Calculated properties

HSE06 gives Si_Hf in m-HfO2 (net spin 0 μB at charge 0 and 1 μB at charge -1, in a metastable form at charge 0) (remark: one vibration describes it poorly; from an extrapolated curve; such barriers missed their lab check, and real ones can be far lower) a ΔE_b for electron capture, q = 0 (classical, from potential energy curves along the configuration coordinate) of 0.35 eV and a Marcus barrier for conduction-band electron capture by the 0 charge state of 0.15 eV.